## Ru2Cu7Al3 (I-4m2), +1% biaxial strain in the (001) plane
PET-OMat-S (machine-learned potential) results
cell volume per atom: 12.8 Å^3/atom